Calculated properties

TiSi2C2Sn (space group P3m1), at 8 GPa / rSCAN (remark: doubtful) / spin polarisation in the vicinity of the Fermi level: 56.44 %
NbTi2O6 (space group P-3m1) / PBE+U / spin polarisation in the vicinity of the Fermi level: 99.00 % / maximum site-projected spin moment: 0.429 Bohr magnetons